Computed values

alpha-alumina, Ga–Si defect pair (Ga_Al–Si_Al), charge 0, spin 1/2, about C3 symmetry, nucleus: Al with 6 O at 1.84 to 2.01 Å, 3.31 Å from the atom with the most spin, mean of 3 alike; r²SCAN on HSE06 geometries (remark: this charge is never the stable one; the isotropic part lacks core polarization); isotropic component of the aluminum-27 hyperfine interaction 5.83 MHz; ²⁷Al anisotropic hyperfine constant b (A∥ = a + 2b) 0.54 MHz
aluminum nitride, substitutional Mn on the Al site (Mn_Al), charge +2, spin 1, about C3v symmetry, nucleus: Al with 4 N at 1.87 to 1.97 Å, 3.12 Å from the atom with the most spin, mean of 3 alike; PBEsol on HSE06 geometries (remark: the isotropic part lacks core polarization); isotropic component of the aluminum-27 hyperfine interaction 4.54 MHz; ²⁷Al anisotropic hyperfine constant b (A∥ = a + 2b) 1.18 MHz